## AlMe3 adsorbed on GaAs(100)-(2×2), ending in As dimers with one H each, non-dissociative adsorption, θ = 0.78 nm⁻²
r²SCAN+rVV10 results
shortest bond from adsorbate Al to surface As: 2.67 Å
largest change in Al-C bond length on adsorption: 0.032 Å